Simulation summary

| Compound | Symmetry | System | Functional | Result |
|---|---|---|---|---|
| AgLiSO₄ | I-4, tetragonal | - | MS0 | average electron effective mass 0.64 m0 |
| MgCo3Al2 | - | (110) film, about 8 Å thick, with Ga for the outermost Al | PBEsol | magnetic moment 0.3 Bohr magnetons per atom |
| Ga₄PtRh₃Sr₂ | P-4m2, tetragonal | V_Rh× defect (5-fold site), 30-atom simulation cell | PBEsol | density of states N(E) averaged over approximately EF ± 0.4 eV 0.449 states/eV per atom |
| AuLiS₂ | C2/m, monoclinic | (100) face, film 16.8 angstroms in thickness | HSE06 | ionization energy 6.3 eV |
| Zn₂CuAu | Pmmn, orthorhombic | (100) face, film 11.0 angstroms in thickness | LDA | density of states N(E) averaged over approximately EF ± 0.2 eV 0.335 states/eV per atom |
| Nb₃Hf₂C₂N₃ | C2/m, monoclinic | - | r²SCAN | a 10.60 Å; length of lattice vector b 3.170 Å; c-axis length 7.760 Å; density 10.22 g/cc; average nearest-neighbor distance ⟨dNN⟩ 2.195 Å; conventional unit cell angle β 119.0 degrees |
| In₇P₆As | R3m, rhombohedral | Cd_In defect (site 2 of 7), 1 out of 21 | r²SCAN | a 4.191 Å; c-axis length 72.07 Å; mean distance between the dopant and its 4 nearest neighbours 2.565 Å; volumetric strain based on volume per atom -0.108 % |
| Cu₉Ni₃Y | P-1, triclinic | - | BEEF-vdW | density of states N(E) averaged over approximately EF ± 0.4 eV 0.510 states/eV per atom |